[binary-encounter-Bethe (BEB) theory on Hartree-Fock orbitals with an ωB97M-V threshold] gaseous LaH(vinyl)2, name: hydridodivinyllanthanum (remark: not checked against measurements; Hartree-Fock's electronic state may differ from DFT's): 10 eV total electron ionisation (EI) cross-section = 0.552 Å², 12 eV total electron ionisation (EI) cross-section = 2.24 Å², 15 eV total electron ionisation (EI) cross-section = 4.59 Å², 20 eV total electron ionisation (EI) cross-section = 8.07 Å², 30 eV total electron ionisation (EI) cross-section = 12.5 Å², 50 eV total electron ionisation (EI) cross-section = 16.0 Å²
[binary-encounter-Bethe (BEB) theory on Hartree-Fock orbitals with an ωB97M-V threshold] gaseous HiPr-fmd, name: N,N'-diisopropylformamidine (remark: not checked against measurements): 10 eV total electron ionisation (EI) cross-section = 0.313 Å², 12 eV total electron ionisation (EI) cross-section = 0.781 Å², 15 eV total electron ionisation (EI) cross-section = 2.39 Å², 20 eV total electron ionisation (EI) cross-section = 6.98 Å², 30 eV total electron ionisation (EI) cross-section = 14.2 Å², 50 eV total electron ionisation (EI) cross-section = 20.5 Å²
[binary-encounter-Bethe (BEB) theory on Hartree-Fock orbitals with an ωB97M-V threshold] gaseous AsH2(SiMe3), name: (trimethylsilyl)arsine (remark: not checked against measurements): 10 eV total electron ionisation (EI) cross-section = 0.289 Å², 12 eV total electron ionisation (EI) cross-section = 0.945 Å², 15 eV total electron ionisation (EI) cross-section = 2.75 Å², 20 eV total electron ionisation (EI) cross-section = 6.86 Å², 30 eV total electron ionisation (EI) cross-section = 12.3 Å², 50 eV total electron ionisation (EI) cross-section = 16.3 Å²
[binary-encounter-Bethe (BEB) theory on Hartree-Fock orbitals with an ωB97M-V threshold] gaseous Ir(CO)(PF3), name: carbonyl(trifluorophosphine)iridium (remark: not checked against measurements; Hartree-Fock's electronic state may differ from DFT's): 10 eV total electron ionisation (EI) cross-section = 0.206 Å², 12 eV total electron ionisation (EI) cross-section = 0.866 Å², 15 eV total electron ionisation (EI) cross-section = 2.14 Å², 20 eV total electron ionisation (EI) cross-section = 4.12 Å², 30 eV total electron ionisation (EI) cross-section = 8.01 Å², 50 eV total electron ionisation (EI) cross-section = 11.8 Å²
[binary-encounter-Bethe (BEB) theory on Hartree-Fock orbitals with an ωB97M-V threshold] gaseous AlMe2(tBu), name: (tert-butyl)dimethylaluminium (remark: not checked against measurements): 10 eV total electron ionisation (EI) cross-section = 0.297 Å², 12 eV total electron ionisation (EI) cross-section = 0.856 Å², 15 eV total electron ionisation (EI) cross-section = 2.54 Å², 20 eV total electron ionisation (EI) cross-section = 7.24 Å², 30 eV total electron ionisation (EI) cross-section = 13.8 Å², 50 eV total electron ionisation (EI) cross-section = 19.1 Å²
[binary-encounter-Bethe (BEB) theory on Hartree-Fock orbitals with an ωB97M-V threshold] gaseous TaH2Cl, name: chlorodihydridotantalum (remark: not checked against measurements; Hartree-Fock's electronic state may differ from DFT's): 10 eV total electron ionisation (EI) cross-section = 0.404 Å², 12 eV total electron ionisation (EI) cross-section = 0.826 Å², 15 eV total electron ionisation (EI) cross-section = 2.18 Å², 20 eV total electron ionisation (EI) cross-section = 4.63 Å², 30 eV total electron ionisation (EI) cross-section = 7.41 Å², 50 eV total electron ionisation (EI) cross-section = 9.17 Å²
[binary-encounter-Bethe (BEB) theory on Hartree-Fock orbitals with an ωB97M-V threshold] gaseous RuH2Cl, name: chlorodihydridoruthenium (remark: not checked against measurements; Hartree-Fock's electronic state may differ from DFT's; a species has a lower, rearranged form): 10 eV total electron ionisation (EI) cross-section = 0.0790 Å², 12 eV total electron ionisation (EI) cross-section = 0.396 Å², 15 eV total electron ionisation (EI) cross-section = 1.65 Å², 20 eV total electron ionisation (EI) cross-section = 4.01 Å², 30 eV total electron ionisation (EI) cross-section = 6.90 Å², 50 eV total electron ionisation (EI) cross-section = 9.08 Å²
[binary-encounter-Bethe (BEB) theory on Hartree-Fock orbitals with an ωB97M-V threshold] gaseous SiHEt, name: ethylhydridosilicon (remark: not checked against measurements): 10 eV total electron ionisation (EI) cross-section = 0.469 Å², 12 eV total electron ionisation (EI) cross-section = 1.13 Å², 15 eV total electron ionisation (EI) cross-section = 2.28 Å², 20 eV total electron ionisation (EI) cross-section = 4.49 Å², 30 eV total electron ionisation (EI) cross-section = 7.47 Å², 50 eV total electron ionisation (EI) cross-section = 9.54 Å²